{"compound": "MgPd6Ga8", "system": "(10-11) film, about 12 Å thick (on the ordered crystal's own axes), with Al for the outermost Ga", "method": "HSEsol", "density of states N(E) averaged over approximately E_F ± 0.2 eV [states/eV per atom]": 0.234}
{"compound": "TiCoAs (titanium cobalt arsenide)", "space_group": "Pnma, #62", "system": "(0 1 0) facet, thickness t = 3.7 Å", "method": "r2SCAN", "density of states N(E) averaged over approximately E_F ± 0.2 eV [states/eV per atom]": 1.049}
{"compound": "HfAu5", "space_group": "Cmmm", "system": "(010) surface, 6.0 Å film", "method": "PBEsol", "density of states N(E) averaged over approximately E_F ± 0.2 eV [states/eV per atom]": 0.782}
{"compound": "Hf-Zr-Zn compound HfZr4Zn5", "space_group": "P4/mmm, #123", "method": "r2SCAN+SOC", "density of states N(E) averaged over approximately E_F ± 0.2 eV [states/eV per atom]": 0.223}
{"compound": "K2NbCl6 (potassium hexachloroniobate(IV))", "space_group": "P-3m1, #164", "method": "OFR2", "density of states N(E) averaged over approximately E_F ± 0.2 eV [states/eV per atom]": 1.105}
{"compound": "Ba2PdGe", "space_group": "R3m", "system": "(11-20) surface, 6.7 Å film", "method": "r2SCAN", "density of states N(E) averaged over approximately E_F ± 0.2 eV [states/eV per atom]": 1.033}
{"compound": "Sr-Au-In compound SrAuIn", "space_group": "Pnma, #62", "system": "(1 0 0) facet, thickness t = 15.3 Å", "method": "r2SCAN+SOC", "density of states N(E) averaged over approximately E_F ± 0.2 eV [states/eV per atom]": 0.545}
{"compound": "CaCu2Al", "system": "(11-20) film, about 10 Å thick, with Si for the outermost Al", "method": "r2SCAN", "density of states N(E) averaged over approximately E_F ± 0.2 eV [states/eV per atom]": 0.416}
{"compound": "HfTi3Si4 (hafnium titanium silicide)", "space_group": "Pmc2_1, #26", "system": "(0 1 0) facet, thickness t = 10.1 Å", "method": "r2SCAN", "density of states N(E) averaged over approximately E_F ± 0.2 eV [states/eV per atom]": 0.689}
{"compound": "Ta-Au compound Ta4Au", "space_group": "Fmmm, #69", "method": "r2SCAN", "density of states N(E) averaged over approximately E_F ± 0.2 eV [states/eV per atom]": 0.907}
{"compound": "V-Ir compound VIr2", "space_group": "I4_1/amd, #141", "system": "(0 0 1) facet, thickness t = 11.5 Å", "method": "v2-sregTM", "density of states N(E) averaged over approximately E_F ± 0.2 eV [states/eV per atom]": 0.929, "spin polarization P close to the Fermi level [%]": 12.64, "highest spin magnetic moment among all atomic sites [Bohr magnetons]": 0.444}
{"compound": "PdNiCu2", "space_group": "R-3m", "system": "(10-10) surface, 5.2 Å film", "method": "WC", "density of states N(E) averaged over approximately E_F ± 0.2 eV [states/eV per atom]": 0.972, "spin polarization P close to the Fermi level [%]": -47.29, "highest spin magnetic moment among all atomic sites [Bohr magnetons]": 0.651}
{"compound": "Y3Si", "space_group": "Pnma", "system": "(010) surface, 4.5 Å film", "method": "HSE12s", "density of states N(E) averaged over approximately E_F ± 0.2 eV [states/eV per atom]": 1.242}
{"compound": "Y-Pt-Au-In compound Y3PtAu2In3", "space_group": "P-62m, #189", "system": "(10-10) facet, thickness t = 13.3 Å", "method": "HSE06", "remark": "doubtful", "density of states N(E) averaged over approximately E_F ± 0.2 eV [states/eV per atom]": 0.519}
{"compound": "La-Au-Zn-Ga compound LaAu2ZnGa2", "space_group": "P-3m1, #164", "system": "(11-20) facet, thickness t = 4.4 Å", "method": "HSE06", "density of states N(E) averaged over approximately E_F ± 0.2 eV [states/eV per atom]": 0.579}
{"compound": "YPt2Si (yttrium platinum silicide)", "space_group": "Pnma, #62", "system": "(1 0 0) facet, thickness t = 10.9 Å", "method": "r2SCAN+SOC", "density of states N(E) averaged over approximately E_F ± 0.2 eV [states/eV per atom]": 0.580}
{"compound": "V-Cr-Mn compound V3CrMn", "space_group": "Cmcm, #63", "system": "(0 0 1) facet, thickness t = 8.1 Å", "method": "r2SCAN+rVV10", "density of states N(E) averaged over approximately E_F ± 0.2 eV [states/eV per atom]": 0.830}
{"compound": "HfMoSi (hafnium molybdenum silicide)", "space_group": "P-62m, #189", "system": "(10-10) facet, thickness t = 6.1 Å", "method": "HSE06", "density of states N(E) averaged over approximately E_F ± 0.2 eV [states/eV per atom]": 0.579}
{"compound": "Y3Ni2Zn", "space_group": "P4/mmm", "method": "PBEsol", "density of states N(E) averaged over approximately E_F ± 0.2 eV [states/eV per atom]": 0.729, "Hill-averaged shear modulus G_H [GPa]": 33.95, "aggregate Young's modulus Y (VRH) [GPa]": 89.66, "elastic tensor component C11 [GPa]": 126.5, "elastic tensor component C12 [GPa]": 69.43, "elastic tensor component C13 [GPa]": 60.55}
{"compound": "Ge4C(11-20) surface", "space_group": "R-3m, #166", "system": "thickness t = 7.4 Å", "method": "PBEsol", "density of states N(E) averaged over approximately E_F ± 0.2 eV [states/eV per atom]": 0.348}
{"compound": "Nb2MoSe6 (niobium molybdenum selenide)", "space_group": "C2/m, #12", "method": "HISS", "remark": "doubtful: the k-mesh, or the interpolation on it, may be too coarse", "density of states N(E) averaged over approximately E_F ± 0.2 eV [states/eV per atom]": 0.176}
{"compound": "Sr-Zn-Ga-Sn compound SrZnGa2Sn", "space_group": "Imm2, #44", "system": "(1 0 0) facet, thickness t = 8.9 Å", "method": "HISS", "remark": "doubtful", "density of states N(E) averaged over approximately E_F ± 0.2 eV [states/eV per atom]": 0.289}
{"compound": "Ba-La-Pd-Ga compound BaLaPd2Ga2", "system": "slab model of the (11-20) surface, thickness of about 9 Å, with substitution of the outermost Ga by Pb", "method": "r2SCAN", "density of states N(E) averaged over approximately E_F ± 0.2 eV [states/eV per atom]": 0.595}
{"compound": "Zr-Fe-Zn compound Zr5FeZn4", "space_group": "P4/mmm, #123", "system": "(1 1 0) facet, thickness t = 9.2 Å", "method": "HSE06", "density of states N(E) averaged over approximately E_F ± 0.2 eV [states/eV per atom]": 0.414, "spin polarization P close to the Fermi level [%]": -6.39, "highest spin magnetic moment among all atomic sites [Bohr magnetons]": 2.869}